Computed values

gaseous RhBr(CO)3, name: bromotricarbonylrhodium by ωB97X-D3(BJ) => zero-point energy 0.705 eV, lowest harmonic wavenumber 50 cm-1, highest harmonic wavenumber 2273 cm-1
gaseous SnMe3(NHtBu)⁻, doublet, anion of: (tert-butylamido)trimethyltin by ωB97X-D3(BJ) (remark: the ion is at best metastable) => zero-point energy 6.593 eV